DFT results

crystal	case	theory	remark	¹⁷O QCC (C_Q) [MHz]
a-InGaZnO4	O atom (bonded to 1 In, 2 Ga and 1 Zn; 2.95 Å from the defect) at interstitial H (charge +1; as a hydroxyl; nearest metals Ga at 2.4 Å, Zn at 2.4 Å, Zn at 2.5 Å, Zn at 2.8 Å and Ga at 2.9 Å)	LAK on r2SCAN geometries	such values missed their lab check; a learned potential made the glass	2.36